ZnMg2SSe2 (Cmc21), Cu_{Zn}, sublattice concentration 1/8; DD-PBE0; calculated widest gap near the Fermi level 2.226 eV; net spin moment of the cell 1 μB; largest spin moment on one atom 0.474 μB
CrNi5 (P4/mmm), (110) surface, 5.2 Å film; PBEsol+SOC (remark: doubtful); net moment 0.56 μB/atom
Sn2Si3C2Ge3 (C2), Ga_{Sn}, sublattice concentration 1/6; HSE06; calculated gap between filled and empty levels 0.000 eV
Ni3W4 (Cm), (010) surface plane, film thickness 5.3 Å; WC (remark: doubtful: the cells may differ in a second way, such as a distortion that only some of them made, so their differences needn't come from the stated change); density of states within about 0.2 eV of the Fermi level 1.009 states/eV per atom